Computed values

Task: estimate the LDA result for a (0001) thin film of IrO6Ru2 (approximately 8 Å thick, {111} in cubic notation, with sulfur replacing the outermost oxygen).
Answer: workfunction 5.01 eV

Q: What does rev-vdW-DF2 give for the TaTi3(100) surface (space group No. 44) (7.0 Å thin film) (remark: doubtful: it includes the strain energy of another functional's geometry)?
A: The surface energy γ is 2.27 J/m2.

Q: What does B1WC give for a substitutional barium impurity at the potassium site in GaHK (space group No. 12) (1/24 substitution)?
A: The net spin magnetisation per cell is 1 Bohr magnetons and the largest atomic spin magnetic moment is 0.023 Bohr magnetons.

Q: What does PBEsol give for the AgNi2Si(110) surface (space group No. 123) (9.7 Å thin film)?
A: The surface energy γ is 1.53 J/m2.

Q: What does HSEsol give for a (100) film of MnCo4Ni4 (about 11 Å thick (on the ordered crystal's own axes))?
A: The total magnetic moment per atom is 1.65 μ_B/atom.

Q: What does r²SCAN give for Ba2O2RuSe2 (space group No. 12)?
A: The total magnetic moment per atom is 0.29 μ_B/atom.

Q: What does r²SCAN+rVV10 give for the (110) surface of PbClBr (space group Pnma) (7.8 Å film)?
A: The IP is 6.96 eV.

Q: What does LDA give for the LiMgPdSn(110) surface (space group No. 216) (4.5 Å thin film)?
A: The workfunction is 4.01 eV.